* Ti3CoIr2Al6 [Cmmm], at 10 GPa: SCAN theoretical band gap Eg 0.00 eV
* InB4NAs4 [R3m], +2.4% biaxial strain in the (10-10) plane, other dimensions held: vdW-DF2 theoretical band gap Eg 0.00 eV
* MgScGa2 [P4/mmm]: HISS theoretical band gap Eg 0.00 eV
* zirconium monosulfide (ZrS) [#129], +1% equibiaxial strain in (001): HSE06 theoretical band gap Eg 0.00 eV [experiment: unstrained ZrS (NaCl type, Fm-3m): band gap = 0 eV (a metal, no gap)]
* GaAlSb2 [#156], [0001] axis strained uniaxially by +2%: M08-HX theoretical band gap Eg 3.12 eV
* CuGa4AlTe8 [#111]: HSEsol theoretical band gap Eg 0.91 eV
* BaCa2P2 [#164], [11-20] axis strained uniaxially by -1.5%: r2SCANh theoretical band gap Eg 2.27 eV
* Cd2SeTe [#160]: LDA (remark: doubtful: the gap is so narrow that the bands may be crossed or inverted) theoretical band gap Eg 0.05 eV